DFT results

K2Fe2AlGaH12 [C2], +1.5% biaxial strain in the (001) plane / PBEsol / strain energy E_s 0.857 meV/atom / direction-averaged in-plane stress σ_ip (positive for tension) 1.128 GPa
CsKCu2C4 [P4/mmm], +1.5% biaxial strain in the (001) plane / PBEsol / strain energy E_s 1.141 meV/atom / direction-averaged in-plane stress σ_ip (positive for tension) 0.568 GPa
rubidium mercury fluoride (Rb2HgF6) [Fm-3m, no. 225], ε_[001] = +0.8%, uniaxial / PET-OMat-S (machine-learned potential) / strain energy E_s 0.058 meV/atom / uniaxial normal stress (compression negative) 0.116 GPa
barium tin oxide (Ba3Sn2O7) [Cmmm, no. 65], ε_biax = -1.6% in the (100) plane / r2SCAN / strain energy E_s 4.123 meV/atom / direction-averaged in-plane stress σ_ip (positive for tension) -2.410 GPa
TiCoGe [P-62m], +1.6% uniaxial strain along [0001], other dimensions held / SevenNet-0 (machine-learned potential) / strain energy E_s 2.414 meV/atom / uniaxial normal stress (compression negative) 3.479 GPa
Mg3P2O8 [Cmce], +2% biaxial strain in the (001) plane, other dimensions held / r2SCAN / strain energy E_s 6.214 meV/atom / direction-averaged in-plane stress σ_ip (positive for tension) 5.353 GPa
ordered In0.5Ga0.5P0.75As0.25 [Pm, no. 6], ε_biax = +1.5% in the (001) plane / PBEsol / strain energy E_s 4.410 meV/atom / direction-averaged in-plane stress σ_ip (positive for tension) 2.034 GPa
B20 AlPt, ε_[110] = +1.5%, uniaxial / MACE-MPA-0 (machine-learned potential) / strain energy E_s 1.781 meV/atom / uniaxial normal stress (compression negative) 2.527 GPa
ordered Cs0.25Rb0.25Li0.5Br [Imm2, no. 44], shear strain of +2.4% between the [100] and [010] directions / PBEsol / strain energy E_s 0.296 meV/atom / stress in shear 0.124 GPa
Rh-Cu-Al compound RhCu2Al4 [Cmmm, no. 65], ε_biax = +2% in the (001) plane / PET-OMat-S (machine-learned potential) / strain energy E_s 8.447 meV/atom / direction-averaged in-plane stress σ_ip (positive for tension) 4.486 GPa
Mo-Co-Sn compound Mo3Co4Sn2 [P-3m1, no. 164], shear strain of +3.38% between the [1-100] and [0001] directions / PET-OMat-S (machine-learned potential) / strain energy E_s 1.194 meV/atom / stress in shear 0.729 GPa
TiNbN2 [P4/mmm], +0.8% biaxial strain in the (001) plane / PBEsol (remark: doubtful) / strain energy E_s 2.634 meV/atom
C4H10N2S4 [P21/c], +4.5% shear strain between [010] and [001] / r2SCAN+D3(BJ) / strain energy E_s 1.301 meV/atom / stress in shear 0.749 GPa
SnPdTeSe3 [P21, no. 4], ε_[010] = -2%, uniaxial / r2SCAN / strain energy E_s 2.243 meV/atom / uniaxial normal stress (compression negative) -1.384 GPa
niobium arsenide (NbAs) [I41md, no. 109], shear strain of +3.38% between the [001] and [110] directions / PBEsol / strain energy E_s 4.780 meV/atom / stress in shear 2.917 GPa
ordered Ba0.5Sr0.5ZrO3 [Amm2, no. 38], ε_biax = +2% in the (100) plane / rigid-ion Morse (force field) (remark: doubtful) / strain energy E_s 14.57 meV/atom / direction-averaged in-plane stress σ_ip (positive for tension) 7.578 GPa
magnesium cobalt nickel oxide (MgCoNi3O8) [R-3m, no. 166], under biaxial strain of +3% in the (11-20) plane, other dimensions fixed / PET-OMAD-S (machine-learned potential) / strain energy E_s 13.74 meV/atom / direction-averaged in-plane stress σ_ip (positive for tension) 6.814 GPa
lanthanum titanium oxide (La4Ti3O12) [R-3, no. 148], ε_biax = -0.8% in the (0001) plane / PET-OMat-S (machine-learned potential) / strain energy E_s 1.605 meV/atom / direction-averaged in-plane stress σ_ip (positive for tension) -2.573 GPa
Sr2Au2PAs [P-6m2], -1.2% uniaxial strain along [11-20] / WC / strain energy E_s 1.398 meV/atom / uniaxial normal stress (compression negative) -1.543 GPa
Ti-Ta compound Ti2Ta5 [I4/mmm, no. 139], under biaxial strain of -3.6% in the (100) plane, other dimensions fixed / EAM (force field) / strain energy E_s 52.25 meV/atom / direction-averaged in-plane stress σ_ip (positive for tension) -13.91 GPa
Zr-Pt-Au compound ZrPt4Au4 [I4/mmm, no. 139], shear strain of +0.75% between the [100] and [001] directions / PET-OMat-S (machine-learned potential) / strain energy E_s 0.167 meV/atom / stress in shear 0.431 GPa
Cd2Al2Se3Te2 [P-3m1], +3% biaxial strain in the (0001) plane, other dimensions held / r2SCAN+D3(BJ) / strain energy E_s 15.35 meV/atom / direction-averaged in-plane stress σ_ip (positive for tension) 2.972 GPa
magnesium orthotitanate (Mg2TiO4) [Imma, no. 74], ε_biax = -0.8% in the (010) plane / PET-OMAD-S (machine-learned potential) / strain energy E_s 1.275 meV/atom / direction-averaged in-plane stress σ_ip (positive for tension) -2.354 GPa
Sc2Ni4AlSi3 [P-4m2], +2.25% shear strain between [110] and [001] / PET-MAD-S 1.6 (machine-learned potential) / strain energy E_s 1.424 meV/atom / stress in shear 1.524 GPa